DFT results

Within r2SCAN meta-GGA, MnNi3 (space group Pmmm) is found to have a reflectance at 450 nm of 59 %, a reflectance at 550 nm of 58 %, a reflectance at 633 nm of 60 % and a reflectance at 650 nm of 60 %. Within r2SCAN+rVV10, IrSCl (space group P3m1) is found to have an energy separation ΔE to the next valence band of 1.08 eV.